Calculated properties

TiSiC2 (space group P3m1); MACE-MPA-0 (machine-learned potential); average volume per atom: 11.9 A^3/atom
Sn2SeS3 (space group R-3m); r2SCAN; average volume per atom: 24.5 A^3/atom
antiperovskite ErRh3C; revPBE+U; average volume per atom: 14.6 A^3/atom
Se5Te (space group C2), +1.5% biaxial strain in the (010) plane; PBE+D3(BJ); average volume per atom: 26.1 A^3/atom
Ag6ZnSi (space group Pmm2); r2SCAN; average volume per atom: 16.6 A^3/atom
rhombohedral HfTa2WC4 (space group R3m, #160); PET-MAD-S 1.6 (machine-learned potential); average volume per atom: 11.2 A^3/atom
trigonal CoAg2Al5 (space group P-3m1, #164), uniaxial strain ε = +1.6% along [0001]; PBE; average volume per atom: 15.8 A^3/atom
tetragonal Ni2NCl (space group P-4m2, #115); PET-OMat-S (machine-learned potential); average volume per atom: 13.4 A^3/atom